Simulation summary

HSE06 predicts that an O vacancy with added F near the interface of SiO2 on the polar faces of GaN (0.7 Å into the amorphous SiO2 from interface 1, the Ga face, (0001), of GaN against SiO2) (remark: one site in one model; this method missed its lab check) has an Et − Ev (+1/0), GaN of 2.91 eV.